NiCo2HfO6 (R3), +0.8% biaxial strain in the (0001) plane; MACE-MPA-0 (machine-learned potential); energy relative to the unstrained cell 1.088 meV/atom; mean in-plane stress, positive in tension 2.056 GPa
tetragonal Au2CuSn (No. 123); DFT (r2SCAN); formation energy 0.04 eV/atom